Relaxed structures from a DFT study of Ti on Si's site at the perfect 60° dislocation in Si (Fd-3m)

They can include metastable forms and reference structures, such as a clean host or a free molecule. Learned potentials proposed many of the starting structures, and made any amorphous part.

The defect in the dipole's cell (Si575Ti, charge -2), relaxed in r2SCAN:
576
Lattice="18.2425 -18.9558 -1.0481 21.6862 18.9558 0.6063 0 0 15.3992" pbc="T T T"
Si 26.004 0.403 -0.255
Si 23.85 -0.418 -0.203
Si 17.623 -2.764 -0.065
Si 19.838 -16.203 0.011
Si 22.115 -15.393 0.023
Si 20.054 -6.72 0.049
Si 22.267 -5.923 0.046
Si 15.473 -3.6 0.004
Si 22.112 -3.557 -0.038
Si 24.33 -2.753 -0.02
Si 15.498 -15.444 0.069
Si 15.653 -13.092 0.135
Si 22.287 -13.028 0.071
Si 17.858 -12.254 0.089
Si 24.556 -12.262 0.11
Si 17.899 -9.894 0.106
Si 24.603 -9.87 0.107
Si 20.109 -9.084 0.081
Si 13.497 -6.837 0.145
Si 26.85 -6.645 0.118
Si 15.64 -5.954 0.085
Si 29.111 -3.289 0.127
Si 11.283 -3.179 0.143
Si 13.546 -9.156 0.176
Si 26.856 -9.07 0.165
Si 29.097 -5.747 0.181
Si 11.345 -9.887 0.344
Si 10.876 -0.93 0.327
Si 31.541 -2.607 0.372
Si 32.192 -0.275 0.45
Si 9.118 -6.142 0.481
Si 38.79 -0.435 0.518
Si 34.489 0.392 0.533
Si 6.901 -6.782 0.6
Si 9.126 -3.854 0.588
Si 34.963 2.723 0.729
Si 4.959 -2.736 0.755
Si 30.827 3.848 0.901
Si 33.043 6.761 0.887
Si 5.411 -0.402 0.969
Si 7.687 0.318 1.036
Si 1.129 0.418 0.975
Si 30.825 6.132 1.021
Si 8.397 2.623 1.132
Si 28.6 9.864 1.134
Si 28.704 3.088 1.341
Si 10.837 3.291 1.338
Si 10.842 5.744 1.293
Si 26.469 6.773 1.295
Si 13.085 9.058 1.312
Si 26.409 9.106 1.281
Si 24.283 13.071 1.345
Si 24.499 3.565 1.441
Si 17.677 5.907 1.426
Si 24.315 5.92 1.368
Si 13.092 6.633 1.355
Si 19.889 6.704 1.42
Si 19.831 9.066 1.395
Si 15.336 9.859 1.373
Si 22.042 9.874 1.368
Si 22.079 12.234 1.393
Si 15.38 12.253 1.375
Si 17.649 13.015 1.414
Si 24.427 15.424 1.418
Si 29.261 0.784 1.516
Si 15.622 2.721 1.488
Si 22.336 2.742 1.514
Si 17.832 3.542 1.504
Si 17.815 15.38 1.467
Si 20.092 16.184 1.479
Si 13.968 -0.461 1.67
Si 20.549 -0.415 1.709
Si 16.108 0.384 1.655
Si 22.734 0.401 1.714
Si 27.256 -0.307 1.766
Si 18.774 -15.401 1.949
Si 18.757 -3.568 1.876
Si 25.558 -3.5 1.943
Si 14.368 -2.811 1.923
Si 20.943 -2.762 1.864
Si 16.542 -16.25 1.973
Si 18.947 -13.042 2.003
Si 21.182 -12.233 1.997
Si 21.23 -9.867 2.005
Si 16.806 -9.098 2.037
Si 23.466 -9.076 2.021
Si 16.741 -6.745 2.011
Si 23.428 -6.697 1.984
Si 18.925 -5.927 1.965
Si 25.663 -5.884 2.021
Si 12.353 -3.906 2.046
Si 27.808 -2.628 2.001
Si 14.605 -12.263 2.072
Si 14.623 -9.927 2.097
Si 27.979 -9.92 2.109
Si 30.229 -6.618 2.132
Si 12.43 -6.19 2.122
Si 10.239 -9.164 2.306
Si 32.514 -5.881 2.251
Si 32.641 -3.496 2.291
Si 10.223 -6.862 2.366
Si 34.978 -2.768 2.358
Si 35.506 -0.442 2.449
Si 31.379 0.69 2.443
Si 5.851 -5.956 2.548
Si 8.103 -2.946 2.548
Si 37.769 0.372 2.465
Si 5.912 -3.626 2.647
Si 34.007 3.619 2.683
Si 10.829 -0.896 2.773
Si 31.799 2.966 2.783
Si 34.086 5.947 2.783
Si 2.174 -0.395 2.901
Si 4.454 0.419 2.938
Si 8.548 -0.662 2.956
Si 4.96 2.749 2.995
Si 29.725 6.835 2.983
Si 29.697 9.138 3.038
Si 7.299 3.474 3.059
Si 7.427 5.863 3.092
Si 27.567 6.026 3.218
Si 9.711 6.603 3.195
Si 11.962 9.904 3.218
Si 25.313 9.921 3.202
Si 25.333 12.255 3.247
Si 12.144 2.623 3.318
Si 27.656 3.695 3.338
Si 14.283 5.873 3.3
Si 21.015 5.911 3.347
Si 16.517 6.686 3.337
Si 23.202 6.718 3.296
Si 16.475 9.065 3.306
Si 23.137 9.075 3.281
Si 18.712 9.853 3.32
Si 18.757 12.22 3.336
Si 20.993 13.025 3.329
Si 19.003 2.745 3.445
Si 25.567 2.782 3.398
Si 14.392 3.49 3.377
Si 21.191 3.553 3.423
Si 21.164 15.384 3.392
Si 23.399 16.228 3.371
Si 12.679 0.302 3.496
Si 17.223 -0.425 3.62
Si 19.39 0.398 3.607
Si 23.923 -0.4 3.67
Si 26.086 0.474 3.654
Si 15.484 -3.603 3.849
Si 22.112 -3.556 3.811
Si 17.632 -2.768 3.791
Si 24.328 -2.745 3.832
Si 19.842 -16.201 3.863
Si 15.502 -15.441 3.913
Si 22.114 -15.385 3.872
Si 22.287 -13.023 3.92
Si 17.863 -12.254 3.939
Si 20.11 -9.084 3.929
Si 20.054 -6.72 3.895
Si 15.64 -5.958 3.94
Si 22.267 -5.922 3.895
Si 11.206 -2.997 3.856
Si 15.656 -13.085 3.978
Si 24.554 -12.259 3.958
Si 17.9 -9.894 3.955
Si 24.602 -9.869 3.955
Si 26.855 -9.073 4.015
Si 13.511 -6.873 4.049
Si 26.848 -6.65 3.971
Si 29.098 -5.767 4.035
Si 29.099 -3.318 3.988
Si 13.552 -9.184 4.055
Si 11.344 -9.905 4.199
Si 31.528 -2.657 4.216
Si 9.127 -6.092 4.319
Si 32.178 -0.346 4.347
Si 6.909 -6.746 4.444
Si 9.118 -3.792 4.412
Si 38.804 -0.444 4.379
Si 34.482 0.391 4.382
Si 4.982 -2.737 4.621
Si 34.961 2.726 4.579
Si 33.034 6.742 4.742
Si 1.119 0.422 4.823
Si 30.825 3.79 4.781
Si 5.507 -0.413 4.862
Si 30.817 6.089 4.867
Si 7.854 0.296 4.974
Si 8.428 2.629 4.993
Si 28.596 9.901 4.982
Si 10.848 5.747 5.148
Si 26.433 6.853 5.102
Si 26.393 9.166 5.11
Si 10.851 3.297 5.197
Si 24.303 5.94 5.221
Si 13.096 6.634 5.207
Si 13.087 9.058 5.163
Si 19.83 9.067 5.245
Si 15.339 9.853 5.225
Si 22.042 9.875 5.215
Si 15.384 12.243 5.23
Si 22.08 12.236 5.243
Si 24.288 13.067 5.198
Si 15.611 2.723 5.332
Si 28.737 2.973 5.294
Si 24.453 3.585 5.306
Si 17.673 5.905 5.275
Si 19.887 6.703 5.269
Si 17.652 13.006 5.267
Si 17.822 15.368 5.322
Si 24.441 15.423 5.279
Si 20.093 16.178 5.33
Si 22.306 2.75 5.366
Si 17.829 3.538 5.35
Si 13.835 -0.504 5.491
Si 20.547 -0.416 5.546
Si 16.003 0.374 5.487
Si 22.71 0.406 5.534
Si 18.759 -3.573 5.729
Si 20.942 -2.763 5.713
Si 27.263 -0.323 5.651
Si 16.543 -16.247 5.822
Si 18.776 -15.404 5.8
Si 21.182 -12.236 5.85
Si 23.422 -6.702 5.835
Si 18.931 -5.931 5.816
Si 12.281 -3.737 5.809
Si 25.546 -3.508 5.793
Si 14.37 -2.813 5.76
Si 18.948 -13.044 5.856
Si 14.615 -12.283 5.927
Si 21.228 -9.87 5.857
Si 16.809 -9.099 5.888
Si 23.464 -9.081 5.872
Si 16.748 -6.744 5.861
Si 12.383 -6.062 5.938
Si 25.656 -5.89 5.874
Si 27.794 -2.642 5.854
Si 14.638 -9.955 5.957
Si 27.978 -9.917 5.96
Si 30.231 -6.622 5.989
Si 10.243 -9.142 6.146
Si 32.516 -5.886 6.103
Si 32.643 -3.502 6.149
Si 10.215 -6.838 6.205
Si 34.982 -2.771 6.206
Si 35.505 -0.444 6.302
Si 37.772 0.373 6.314
Si 31.392 0.65 6.295
Si 5.866 -5.945 6.406
Si 8.165 -2.944 6.422
Si 29.105 0.882 6.396
Si 5.956 -3.613 6.513
Si 34.028 3.615 6.546
Si 31.836 2.94 6.645
Si 34.093 5.944 6.635
Si 2.146 -0.394 6.74
Si 4.409 0.43 6.752
Si 4.956 2.753 6.839
Si 29.717 6.857 6.812
Si 8.75 -0.718 6.914
Si 7.297 3.488 6.901
Si 7.425 5.871 6.938
Si 29.701 9.157 6.873
Si 27.509 6.179 7.03
Si 9.71 6.607 7.045
Si 27.581 3.897 7.085
Si 23.196 6.733 7.148
Si 23.136 9.086 7.133
Si 11.964 9.903 7.071
Si 25.316 9.925 7.064
Si 25.344 12.26 7.104
Si 12.15 2.592 7.177
Si 25.57 2.794 7.226
Si 14.393 3.48 7.231
Si 14.282 5.865 7.154
Si 21.013 5.915 7.198
Si 16.517 6.682 7.191
Si 16.474 9.062 7.16
Si 18.711 9.851 7.173
Si 18.755 12.217 7.191
Si 20.99 13.021 7.181
Si 21.155 15.38 7.246
Si 23.385 16.226 7.217
Si 18.992 2.745 7.297
Si 21.176 3.555 7.278
Si 17.209 -0.422 7.436
Si 12.745 0.276 7.423
Si 19.383 0.397 7.437
Si 23.823 -0.402 7.497
Si 25.963 0.442 7.468
Si 17.622 -2.763 7.634
Si 19.838 -16.205 7.719
Si 22.114 -15.394 7.727
Si 20.051 -6.723 7.748
Si 22.263 -5.924 7.746
Si 15.472 -3.6 7.703
Si 22.107 -3.559 7.66
Si 24.315 -2.738 7.678
Si 15.514 -15.446 7.771
Si 15.658 -13.093 7.837
Si 22.287 -13.03 7.773
Si 17.861 -12.255 7.79
Si 24.555 -12.264 7.811
Si 17.899 -9.895 7.806
Si 24.601 -9.872 7.808
Si 20.109 -9.085 7.781
Si 13.498 -6.834 7.844
Si 26.847 -6.648 7.821
Si 15.64 -5.952 7.785
Si 29.1 -3.308 7.839
Si 11.285 -3.175 7.842
Si 13.547 -9.153 7.875
Si 26.854 -9.073 7.866
Si 29.096 -5.761 7.886
Si 11.347 -9.881 8.041
Si 10.877 -0.926 8.027
Si 31.535 -2.641 8.067
Si 9.119 -6.136 8.181
Si 32.225 -0.334 8.219
Si 6.901 -6.772 8.3
Si 9.127 -3.849 8.287
Si 38.783 -0.437 8.251
Si 34.505 0.384 8.25
Si 34.983 2.717 8.433
Si 4.959 -2.737 8.457
Si 30.811 3.849 8.594
Si 33.042 6.768 8.58
Si 5.411 -0.402 8.67
Si 7.687 0.318 8.736
Si 1.125 0.415 8.692
Si 30.824 6.134 8.694
Si 8.397 2.623 8.832
Si 28.594 9.878 8.834
Si 29.047 0.934 8.852
Si 28.644 3.187 8.99
Si 10.838 3.29 9.038
Si 10.843 5.743 8.994
Si 26.425 6.849 8.99
Si 13.086 9.055 9.015
Si 26.388 9.16 8.984
Si 24.284 13.067 9.048
Si 24.452 3.588 9.137
Si 17.678 5.908 9.128
Si 24.294 5.941 9.07
Si 13.094 6.631 9.056
Si 19.89 6.705 9.122
Si 19.832 9.067 9.097
Si 15.338 9.857 9.079
Si 22.042 9.875 9.069
Si 22.079 12.234 9.095
Si 15.381 12.251 9.089
Si 17.65 13.013 9.122
Si 24.428 15.421 9.12
Si 15.623 2.722 9.19
Si 22.305 2.75 9.215
Si 17.833 3.543 9.207
Si 17.812 15.378 9.185
Si 20.09 16.182 9.187
Si 13.97 -0.459 9.371
Si 20.522 -0.416 9.405
Si 27.182 -0.293 9.413
Si 16.111 0.385 9.358
Si 22.691 0.406 9.4
Si 18.753 -3.571 9.576
Si 25.547 -3.494 9.636
Si 14.37 -2.81 9.624
Si 20.937 -2.762 9.562
Si 16.532 -16.253 9.686
Si 18.767 -15.403 9.655
Si 18.944 -13.044 9.707
Si 21.179 -12.235 9.699
Si 21.228 -9.868 9.706
Si 16.802 -9.102 9.737
Si 23.464 -9.076 9.722
Si 16.738 -6.749 9.711
Si 23.424 -6.697 9.683
Si 18.922 -5.93 9.665
Si 25.657 -5.88 9.721
Si 12.354 -3.904 9.746
Si 27.787 -2.605 9.693
Si 14.594 -12.272 9.769
Si 14.619 -9.933 9.796
Si 27.977 -9.921 9.81
Si 30.226 -6.622 9.838
Si 12.432 -6.187 9.822
Si 10.242 -9.158 10.004
Si 32.506 -5.871 9.961
Si 32.616 -3.479 10.019
Si 31.141 0.701 10.031
Si 10.225 -6.858 10.065
Si 34.957 -2.761 10.067
Si 8.105 -2.945 10.249
Si 35.435 -0.428 10.21
Si 37.725 0.374 10.19
Si 5.851 -5.955 10.252
Si 5.914 -3.625 10.349
Si 31.787 2.928 10.443
Si 33.991 3.599 10.369
Si 10.831 -0.896 10.473
Si 34.075 5.932 10.472
Si 2.18 -0.399 10.608
Si 4.458 0.417 10.641
Si 8.551 -0.661 10.656
Si 4.961 2.748 10.697
Si 29.728 6.842 10.664
Si 29.701 9.142 10.729
Si 7.3 3.473 10.76
Si 7.427 5.862 10.792
Si 27.543 6.109 10.887
Si 9.711 6.602 10.895
Si 11.962 9.902 10.92
Si 25.309 9.93 10.923
Si 12.146 2.623 11.018
Si 27.617 3.806 10.981
Si 14.285 5.872 11.002
Si 16.519 6.685 11.041
Si 23.198 6.727 11.003
Si 16.477 9.063 11.011
Si 23.135 9.081 10.988
Si 18.714 9.851 11.024
Si 18.759 12.217 11.041
Si 25.332 12.26 10.96
Si 20.995 13.023 11.032
Si 25.562 2.803 11.063
Si 14.394 3.489 11.079
Si 21.187 3.556 11.132
Si 21.013 5.914 11.053
Si 21.166 15.381 11.097
Si 23.402 16.223 11.075
Si 12.681 0.302 11.197
Si 19.001 2.745 11.154
Si 17.224 -0.425 11.326
Si 23.892 -0.394 11.336
Si 19.39 0.398 11.315
Si 26.04 0.479 11.311
Si 15.484 -3.605 11.549
Si 22.112 -3.554 11.508
Si 17.632 -2.769 11.492
Si 24.326 -2.735 11.529
Si 19.84 -16.201 11.564
Si 15.467 -15.448 11.616
Si 22.113 -15.385 11.572
Si 22.286 -13.024 11.621
Si 17.85 -12.259 11.639
Si 20.106 -9.086 11.629
Si 20.052 -6.721 11.595
Si 15.639 -5.96 11.641
Si 22.265 -5.921 11.594
Si 11.207 -2.997 11.556
Si 15.64 -13.092 11.678
Si 24.553 -12.259 11.657
Si 17.895 -9.898 11.655
Si 24.6 -9.869 11.655
Si 26.852 -9.072 11.714
Si 13.51 -6.876 11.748
Si 26.841 -6.65 11.67
Si 29.085 -5.764 11.731
Si 29.079 -3.316 11.679
Si 13.548 -9.188 11.754
Si 11.342 -9.913 11.894
Si 31.471 -2.598 11.922
Si 9.128 -6.094 12.019
Si 6.912 -6.751 12.145
Si 9.119 -3.793 12.113
Si 38.797 -0.442 12.08
Si 31.862 -0.222 12.104
Si 34.287 0.414 12.102
Si 4.986 -2.738 12.323
Si 34.915 2.719 12.286
Si 30.826 3.766 12.435
Si 33.029 6.732 12.432
Si 1.116 0.422 12.522
Si 30.818 6.064 12.536
Si 5.515 -0.415 12.562
Si 7.859 0.296 12.674
Si 8.43 2.629 12.693
Si 28.751 2.831 12.737
Si 28.603 9.894 12.681
Si 10.848 5.748 12.848
Si 26.444 6.842 12.817
Si 26.401 9.16 12.829
Si 10.852 3.297 12.897
Si 24.309 5.94 12.924
Si 13.096 6.634 12.907
Si 13.086 9.058 12.864
Si 19.832 9.065 12.949
Si 15.337 9.857 12.926
Si 22.043 9.873 12.922
Si 15.381 12.249 12.933
Si 22.082 12.234 12.947
Si 24.29 13.065 12.909
Si 15.612 2.721 13.037
Si 24.477 3.586 12.991
Si 17.674 5.902 12.979
Si 19.888 6.701 12.975
Si 17.649 13.009 12.967
Si 17.814 15.372 13.024
Si 24.445 15.421 12.983
Si 20.088 16.179 13.029
Si 22.322 2.754 13.071
Si 17.829 3.535 13.057
Si 13.836 -0.506 13.193
Si 27.303 -0.283 13.191
Si 16.005 0.372 13.192
Si 22.729 0.411 13.228
Si 20.561 -0.414 13.254
Si 18.761 -3.573 13.43
Si 20.946 -2.762 13.413
Si 16.526 -16.246 13.517
Si 18.765 -15.404 13.497
Si 21.178 -12.236 13.548
Si 23.424 -6.699 13.533
Si 18.93 -5.932 13.516
Si 12.28 -3.741 13.51
Si 25.557 -3.495 13.486
Si 14.369 -2.815 13.461
Si 27.792 -2.603 13.54
Si 18.942 -13.045 13.553
Si 14.593 -12.295 13.627
Si 21.226 -9.869 13.556
Si 16.803 -9.104 13.587
Si 23.463 -9.079 13.571
Si 16.746 -6.748 13.561
Si 12.382 -6.067 13.638
Si 25.657 -5.883 13.574
Si 14.63 -9.964 13.656
Si 27.978 -9.915 13.658
Si 30.227 -6.614 13.684
Si 10.245 -9.153 13.844
Si 32.508 -5.863 13.797
Si 32.621 -3.469 13.838
Si 10.214 -6.847 13.904
Si 34.965 -2.757 13.899
Si 35.446 -0.421 13.965
Si 37.737 0.378 13.996
Si 5.868 -5.95 14.107
Si 8.165 -2.946 14.123
Si 30.911 0.699 14.138
Si 5.957 -3.617 14.213
Si 33.959 3.59 14.249
Si 31.756 2.896 14.344
Si 34.068 5.921 14.333
Si 2.155 -0.393 14.431
Si 4.415 0.43 14.448
Si 4.959 2.754 14.537
Si 29.758 6.834 14.503
Si 8.75 -0.72 14.615
Si 7.299 3.489 14.6
Si 7.426 5.872 14.637
Si 29.704 9.14 14.571
Ti 28.407 1.335 14.677
Si 27.673 3.814 14.748
Si 27.569 6.119 14.718
Si 9.711 6.609 14.743
Si 23.141 9.08 14.837
Si 11.962 9.909 14.768
Si 25.324 9.911 14.779
Si 25.348 12.251 14.813
Si 12.148 2.591 14.877
Si 25.61 2.776 14.905
Si 14.39 3.479 14.931
Si 14.281 5.864 14.854
Si 21.02 5.91 14.903
Si 16.514 6.681 14.89
Si 23.206 6.725 14.853
Si 16.473 9.06 14.858
Si 18.709 9.85 14.872
Si 18.755 12.216 14.888
Si 20.989 13.021 14.88
Si 21.157 15.38 14.941
Si 23.386 16.229 14.914
Si 19.003 2.744 15.001
Si 21.19 3.55 14.983
Si 17.218 -0.422 15.139
Si 12.742 0.275 15.122
Si 19.396 0.397 15.143
